DFT results

crystal, symmetry, system, method, remark, result
Al3GdC3, No. 194, "neutral C on the Al site (4-fold site), periodic cell with 42 atoms", r2SCAN meta-GGA, -, N(E) within ~0.4 eV of EF 0.066 states/eV per atom; spin polarization around the Fermi energy 38.99 %; total spin moment ms of the cell 42.89 μ_B; max. atomic spin moment ms 7.039 μ_B
Pd2Ca3As4, No. 12, "neutral Ca monovacancy (site 1 of 2), periodic cell with 36 atoms", DFT (PBEsol), doubtful, N(E) within ~0.4 eV of EF 0.385 states/eV per atom
TiRu2NiSi2, P4mm, -, DFT-LDA, -, N(E) within ~0.4 eV of EF 0.667 states/eV per atom
ordered Hf0.5Ti3.5CN, No. 25, "neutral N on the C site (site 1 of 2), periodic cell with 36 atoms", HISS, -, N(E) within ~0.4 eV of EF 0.373 states/eV per atom
WAl5, C2/c, "Ta substituting for W, 1 in 6", HSE06 hybrid DFT, -, N(E) within ~0.4 eV of EF 0.190 states/eV per atom
Ta2Hf3Ge3, No. 193, "neutral Ta monovacancy, periodic cell with 32 atoms", rev-vdW-DF2, -, N(E) within ~0.4 eV of EF 0.501 states/eV per atom
Hf3Nb4C2N5, P1, "Se substituting for N (site 3 of 5), 1 in 10", DFT-LDA, "doubtful: the cells may differ in a second way, such as a distortion that only some of them made, so their differences needn't come from the stated change", N(E) within ~0.4 eV of EF 0.319 states/eV per atom
Al3Cu2Ag2, No. 160, "Pd atom occupying a Cu lattice site (next to 6 Al and 6 Cu), 1/8 substitution", TM, -, N(E) within ~0.4 eV of EF 0.294 states/eV per atom
Fe4CaSb12, No. 204, -, DFT-LDA, -, N(E) within ~0.4 eV of EF 0.745 states/eV per atom; spin polarization around the Fermi energy -46.09 %; max. atomic spin moment ms 0.541 μ_B
Pd2ScY, No. 225, -, r²SCAN+SOC, -, N(E) within ~0.4 eV of EF 0.632 states/eV per atom
Ni5PtFe, No. 160, "Co atom occupying a Ni lattice site (site 3 of 5), with 20% cobalt", DFT (PBEsol), -, N(E) within ~0.4 eV of EF 1.208 states/eV per atom; spin polarization around the Fermi energy -58.00 %; total spin moment ms of the cell 7.193 μ_B; max. atomic spin moment ms 2.594 μ_B
HfZrMoN3, P-6m2, -, HSE06 hybrid DFT, -, N(E) within ~0.4 eV of EF 0.421 states/eV per atom
Cu2TiSb, No. 123, "neutral Ti on the Sb site, periodic cell with 32 atoms", DFT-LDA, -, N(E) within ~0.4 eV of EF 0.668 states/eV per atom
Pt3TiSe8, No. 164, "neutral Se monovacancy (site 2 of 4), periodic cell with 36 atoms", r2SCAN meta-GGA, "doubtful: the average over energy may be far from the value at the Fermi level itself, and can even change the other way", N(E) within ~0.4 eV of EF 0.290 states/eV per atom
GaRhV6, No. 200, "Au atom occupying a Rh lattice site, 1/4 substitution", r2SCAN meta-GGA, -, N(E) within ~0.4 eV of EF 1.085 states/eV per atom
CuBa2GeSi2, No. 69, "neutral Ge on the Si site, periodic cell with 24 atoms", DFT (PBEsol), -, N(E) within ~0.4 eV of EF 0.390 states/eV per atom
Au3Ni, No. 12, -, BEEF-vdW, -, N(E) within ~0.4 eV of EF 0.713 states/eV per atom
Mo8W3Nb, No. 65, -, HISS, -, N(E) within ~0.4 eV of EF 0.372 states/eV per atom
TaPd6Zn, P4/mmm, "neutral Pd vacancy (next to 8 Pd and 4 Zn), 32-atom cell", DFT (PBEsol), -, N(E) within ~0.4 eV of EF 0.475 states/eV per atom
RhPt4Al5, P4/m, "neutral Al vacancy (14-fold site), 30-atom cell", r²SCAN+SOC, -, N(E) within ~0.4 eV of EF 0.421 states/eV per atom
PtRhY, No. 12, -, r²SCAN+SOC, -, N(E) within ~0.4 eV of EF 0.698 states/eV per atom
AuNb5, No. 2, -, HSE06 hybrid DFT, -, N(E) within ~0.4 eV of EF 0.715 states/eV per atom
TiIrGa5, P4/mmm, "Hg substituting for Ga (11-fold site), 1 in 20", vdW-DF2, "doubtful: the cells may differ in a second way, such as a distortion that only some of them made, so their differences needn't come from the stated change", N(E) within ~0.4 eV of EF 0.425 states/eV per atom
Ir3Ta2Mg2, No. 166, "Ag atom occupying an Ir lattice site (11-fold site), 1/12 substitution", r²SCAN+SOC, -, N(E) within ~0.4 eV of EF 0.358 states/eV per atom
Co8WNbTa2, No. 156, "neutral Co monovacancy (site 1 of 4), periodic cell with 36 atoms", DFT (PBEsol), -, N(E) within ~0.4 eV of EF 1.446 states/eV per atom; spin polarization around the Fermi energy -6.13 %; total spin moment ms of the cell 4.929 μ_B; max. atomic spin moment ms 0.618 μ_B
Cr2Mo2CN3, No. 156, -, TPSS, -, N(E) within ~0.4 eV of EF 0.465 states/eV per atom
Sc4B7C, No. 25, pair arrangement: intermediate, HSE06 hybrid DFT, -, N(E) within ~0.4 eV of EF 0.217 states/eV per atom
In4Ag3Ba, No. 123, "Al atom occupying an In lattice site, with 6.25% aluminum", HSE12s, -, N(E) within ~0.4 eV of EF 0.402 states/eV per atom
Ni3Co3WNb, No. 38, -, r2SCAN meta-GGA, -, N(E) within ~0.4 eV of EF 0.688 states/eV per atom
Al4CuPt, No. 12, -, revTPSS, doubtful, N(E) within ~0.4 eV of EF 0.320 states/eV per atom
AlRuZr, No. 157, "neutral Zr on the Al site, periodic cell with 27 atoms", rev-vdW-DF2, -, N(E) within ~0.4 eV of EF 0.665 states/eV per atom
ScAgGa, P-6m2, "neutral Ag-on-Ga antisite, 36-atom cell", r2SCAN meta-GGA, -, N(E) within ~0.4 eV of EF 0.576 states/eV per atom